Calculated properties

[HSE06 ΔSCF on r2SCAN+rVV10 geometries] bare m-HfO2(-111) surface, surface Hf atom (bonded to 6 O, and to N of the adsorbate; 0.9 Å below the adsorbate-free surface's top heavy atom; one of 3 alike) beside the adsorbed product of the step Hf(NMe2)4 → Hf(NMe2)3* + NMe2*, surface coverage 0.76 nm⁻² (remark: its lab check passed, but had no case like this; the product may have lower forms; less sure for a transition metal in a compound): core-level Hf 4f7/2 binding-energy shift (relative to the substrate's own line) = -0.02 eV